{"formula": "La8GeBi3Te4", "sg": "R-3m", "xc": "r²SCAN+rVV10", "average net Bader charge per La atom [e]": 1.54, "average net Bader charge per Ge atom [e]": -1.95, "average net Bader charge per Bi atom [e]": -1.61, "average net Bader charge per Te atom [e]": -1.39}
{"formula": "C19H13BrO3S", "sg": "P-1", "xc": "r²SCAN+rVV10", "average net Bader charge per C atom [e]": 0.02, "average net Bader charge per H atom [e]": 0.08, "average net Bader charge per O atom [e]": -1.31, "average net Bader charge per S atom [e]": 2.67, "average net Bader charge per Br atom [e]": -0.12}